single Al atom on unsupported 1H-phase MoS2 monolayer with one Mo atom removed, adatom binding site, substrate supercell of 80 atoms
functional: HSE06+rVV10 on r²SCAN+rVV10 geometries
highest filled level relative to the vacuum (on the atom's side): -6.32 eV
lowest empty level relative to the vacuum (on the atom's side): -5.26 eV

one ruthenium atom on free-standing monolayer 1H-MoSe2 with a vacancy of one molybdenum and three of its selenium neighbours (cut from the upper face), at the site where it settles coming from above, 77 atoms per repeat unit of the sheet
functional: HSE06+rVV10 on r²SCAN+rVV10 geometries
highest filled level relative to the vacuum (on the atom's side): -5.43 eV
lowest empty level relative to the vacuum (on the atom's side): -4.59 eV